Calculated properties

When MoCl5 adsorbed on a full inhibitor layer of trimethoxy(phenyl)silane (bound by SiPh(OMe)3 + H* → SiC8H11O2* + CH4O; 2.1 per nm²) on a-SiO₂ slab with 4.1 surface OH per nm² (1.45 nm² surface unit cell) is calculated with transition-state theory on rev-vdW-DF2//r2SCAN+rVV10 (remark: not checked against measurements; one patch of a glass that a learned potential made; the slab has a lower form; with estimated vibrations), the log10 of the rate constant of molecular desorption in s⁻¹ (250 °C) is 12.4.